DFT results

compound & system & theory & remark & result \\
\hline
amorphous In-Zn mixed oxide with a molar In-to-Zn ratio of 1:3 & Zn atom (bonded to 4 O; 3.37 Å from the defect) at an O vacancy with one H 4.1 Å away (charge -1; as H on metal; the missing O was bonded to 1 In and 3 Zn; the metals nearest to the vacant site are In at 1.4 Å, Zn at 1.8 Å, Zn at 2.1 Å, Zn at 2.7 Å and Zn at 3.3 Å) & LAK on r2SCAN geometries & such values missed their lab check; a learned potential made the glass; it may ionize in a larger cell; metals trap two of the electrons, and in HSE06 such forms are almost never as stable as charge +1 & quadrupole coupling C_Q of ⁶⁷Zn 19.4 MHz \\
amorphous InGaZnO$_4$ with a low mass density of 5.53 g cm⁻³ & Zn atom (bonded to 5 O; 2.41 Å from the defect) at interstitial H (charge +1; as a hydroxyl; nearest metals Zn at 2.4 Å, Ga at 2.7 Å, Zn at 2.8 Å, Ga at 2.8 Å and Zn at 2.9 Å) & LAK on r2SCAN geometries & such values missed their lab check; a learned potential made the glass & quadrupole coupling C_Q of ⁶⁷Zn -25.6 MHz \\
non-crystalline In–Ga–Zn oxide with [In]:[Ga]:[Zn] = 5:1:6 & Zn atom (bonded to 4 O; 3.54 Å from the defect) at an O vacancy with one H 3.7 Å away (charge -1; as H on metal; the missing O was bonded to 2 In and 2 Zn; the metals nearest to the vacant site are Zn at 1.8 Å, In at 2.0 Å, Zn at 2.3 Å, In at 2.7 Å and In at 3.4 Å) & r²SCAN & such values missed their lab check; a learned potential made the glass; it may ionize in a larger cell; metals trap two of the electrons, and in HSE06 such forms are almost never as stable as charge +1 & quadrupole coupling C_Q of ⁶⁷Zn 13.2 MHz; field-gradient asymmetry η 0.58 \\
amorphous In-Zn mixed oxide with a molar In-to-Zn ratio of 1:5 & Zn atom (bonded to 4 O at 1.96 to 2.05 Å), quenched, defect-free, sample ID 4 & r2SCAN with semicore states & such values missed their lab check; a learned potential made the glass & quadrupole coupling C_Q of ⁶⁷Zn -18.6 MHz \\
non-crystalline In–Ga–Zn oxide with [In]:[Ga]:[Zn] = 1:2:1 & Zn atom (bonded to 4 O; 3.65 Å from the defect) at an O vacancy (charge +2; the missing O was bonded to 2 Ga and 1 Zn; nearest metals Zn at 2.1 Å, Ga at 2.3 Å, Ga at 2.9 Å, Ga at 3.0 Å and Zn at 3.7 Å) & HSE06 on r2SCAN geometries & such values missed their lab check; a learned potential made the glass & quadrupole coupling C_Q of ⁶⁷Zn -24.4 MHz \\
amorphous Ga-Zn oxide (Ga:Zn = 1:2) & Zn atom (bonded to 4 O; to 5 O without the defect; 3.76 Å from the defect) at an O vacancy holding one H (charge -1; as H on metal; the missing O was bonded to 1 Ga and 3 Zn; nearest metals Zn at 1.3 Å, Ga at 1.7 Å, Zn at 2.0 Å, Zn at 2.1 Å and Zn at 3.2 Å) & HSE06 on r2SCAN geometries & such values missed their lab check; a learned potential made the glass; it may ionize in a larger cell; metals trap two of the electrons, and in HSE06 such forms are almost never as stable as charge +1 & quadrupole coupling C_Q of ⁶⁷Zn -34.5 MHz \\
non-crystalline In–Ga–Zn oxide with [In]:[Ga]:[Zn] = 2:1:3 & Zn atom (bonded to 5 O; to 4 O without the defect; 2.56 Å from the defect) at interstitial H (charge -1; as a hydroxyl; nearest metals Ga at 2.3 Å, Zn at 2.6 Å, Ga at 2.6 Å, In at 2.8 Å and In at 2.8 Å) & LAK on r2SCAN geometries & such values missed their lab check; a learned potential made the glass; metals trap two of the electrons, and in HSE06 such forms are almost never as stable as charge +1; includes a lasting rearrangement of the glass & quadrupole coupling C_Q of ⁶⁷Zn 16.2 MHz \\
amorphous In-Ga-Zn oxide (In:Ga:Zn = 1:3:6) & Zn atom (bonded to 4 O; 2.03 Å from the defect) at an O vacancy (charge +2; the missing O was bonded to 1 Ga and 3 Zn; nearest metals Zn at 2.0 Å, Zn at 2.1 Å, Zn at 2.1 Å, Ga at 2.5 Å and Zn at 3.2 Å) & LAK on r2SCAN geometries & such values missed their lab check; a learned potential made the glass & quadrupole coupling C_Q of ⁶⁷Zn 20.6 MHz \\